Q: What does optB88-vdW give for MoN4NbTi2 (P-6m2)?
A: The density of states within about 0.2 eV of the Fermi level is 0.675 states/eV per atom.

Task: estimate the TM result for Ca2HgNSb (P4/mmm).
Answer: density of states within about 0.2 eV of the Fermi level 0.265 states/eV per atom